First-principles data

r2SCAN predicts that hexagonal Ce2In intermetallic (No. 194) has a density of states N(E) averaged over approximately E_F ± 0.2 eV of 1.496 states/eV per atom, a spin polarization near the Fermi level of 70.88 % and a largest on-site spin moment of 1.298 μB.

HSE06 predicts that a (100) slab of tetragonal C2NTi6 (No. 136) (5.0 Å film) has a density of states N(E) averaged over approximately E_F ± 0.2 eV of 0.544 states/eV per atom.

SOGGA predicts that the (100) surface of HfTi4MoN6 (C2/m) (9.1 Å film) has a density of states N(E) averaged over approximately E_F ± 0.2 eV of 0.379 states/eV per atom.

HISS predicts that a thin (0001)-oriented layer of Fe7Ni2 intermetallic (about 7 Å thick ({111} on the underlying cubic axes), with Ru for the outermost Fe) has a density of states N(E) averaged over approximately E_F ± 0.2 eV of 0.214 states/eV per atom, a spin polarization near the Fermi level of 1.23 % and a largest on-site spin moment of 3.318 μB.

PBEsol predicts that the (100) surface of CuAuSn (I4/mmm) (4.1 Å film) (remark: doubtful) has a density of states N(E) averaged over approximately E_F ± 0.2 eV of 0.419 states/eV per atom.

PBEsol gives the (100) surface of YbFe2Ge2 (I4/mmm) (7.7 Å film) (remark: doubtful) a density of states N(E) averaged over approximately E_F ± 0.2 eV of 1.344 states/eV per atom and a spin polarization near the Fermi level of -34.99 %.

r2SCAN+D3(BJ) predicts that Ti6Bi2P (P-62m) has a density of states N(E) averaged over approximately E_F ± 0.2 eV of 0.851 states/eV per atom.

optB86b-vdW gives a (101) slab of tetragonal Rh5Zn intermetallic (No. 123) (13.1 Å film) a density of states N(E) averaged over approximately E_F ± 0.2 eV of 1.444 states/eV per atom.

optB88-vdW predicts that orthorhombic ordered W0.6Mo0.4 (No. 69) has a density of states N(E) averaged over approximately E_F ± 0.2 eV of 0.552 states/eV per atom.

r2SCAN gives a (110) slab of tetragonal CoPt2 intermetallic (No. 139) (5.7 Å film) a density of states N(E) averaged over approximately E_F ± 0.2 eV of 0.948 states/eV per atom, a spin polarization near the Fermi level of -36.42 % and a largest on-site spin moment of 2.349 μB.

PBEsol gives a thin (100)-oriented layer of GeLa3N (about 10 Å thick (on the ordered crystal's own axes), with Ce for the outermost La) a density of states N(E) averaged over approximately E_F ± 0.2 eV of 1.849 states/eV per atom, a spin polarization near the Fermi level of 67.53 % and a largest on-site spin moment of 0.775 μB.

HSE06 predicts that the (100) surface of Mg2ZrRh (I4/mmm) (4.3 Å film) has a density of states N(E) averaged over approximately E_F ± 0.2 eV of 0.613 states/eV per atom.

BEEF-vdW gives a (11-20) slab of hexagonal BTeZr2 (No. 194) (9.0 Å film) a density of states N(E) averaged over approximately E_F ± 0.2 eV of 0.462 states/eV per atom.

r2SCAN+rVV10 gives a (110) slab of tetragonal Ti4Fe5Ga intermetallic (No. 123) (8.2 Å film) (remark: doubtful) a density of states N(E) averaged over approximately E_F ± 0.2 eV of 0.698 states/eV per atom, a spin polarization near the Fermi level of -32.10 % and a largest on-site spin moment of 2.465 μB.

HSEsol predicts that hexagonal MgYAl intermetallic (No. 194) has a density of states N(E) averaged over approximately E_F ± 0.2 eV of 0.254 states/eV per atom.

r2SCAN gives tetragonal Ti2TaNi intermetallic (No. 123) a density of states N(E) averaged over approximately E_F ± 0.2 eV of 0.822 states/eV per atom and a mean magnitude of the group velocity on the Fermi surface of 2.731 10⁵ m/s.

PBEsol predicts that the (10-10) surface of GdOs2 (P63/mmc) (13.7 Å film) has a density of states N(E) averaged over approximately E_F ± 0.2 eV of 1.154 states/eV per atom, a spin polarization near the Fermi level of 3.00 % and a largest on-site spin moment of 7.040 μB.

r2SCAN predicts that a (11-20) slab of trigonal C4Si2TiW (No. 156) (7.9 Å film) has a density of states N(E) averaged over approximately E_F ± 0.2 eV of 0.270 states/eV per atom.

r2SCAN+SOC predicts that a (010) slab of monoclinic cesium bismuth nitride (CsBiN) (No. 12) (8.1 Å film) has a density of states N(E) averaged over approximately E_F ± 0.2 eV of 0.737 states/eV per atom.

HSE06 gives a (001) slab of monoclinic Mg6Pt5Ag intermetallic (No. 10) (6.8 Å film) (remark: doubtful) a density of states N(E) averaged over approximately E_F ± 0.2 eV of 0.262 states/eV per atom.

r2SCAN gives rhombohedral SrZn2In intermetallic (No. 160) a density of states N(E) averaged over approximately E_F ± 0.2 eV of 0.407 states/eV per atom and a mean magnitude of the group velocity on the Fermi surface of 6.798 10⁵ m/s.

r2SCAN gives a (10-10) slab of hexagonal scandium titanium boride (Sc2TiB6) (No. 191) (4.6 Å film) a density of states N(E) averaged over approximately E_F ± 0.2 eV of 0.343 states/eV per atom.

r2SCAN predicts that a (10-10) slab of rhombohedral AsBi2Te (No. 166) (5.2 Å film) (remark: doubtful) has a density of states N(E) averaged over approximately E_F ± 0.2 eV of 0.245 states/eV per atom.

HSEsol gives the (110) surface of Co3Pt5 (P4/mmm) (9.5 Å film) (remark: doubtful: the cells may be in different spin or electronic states, so their differences needn't come from the stated change) a density of states N(E) averaged over approximately E_F ± 0.2 eV of 0.278 states/eV per atom, a spin polarization near the Fermi level of -15.42 % and a largest on-site spin moment of 2.547 μB.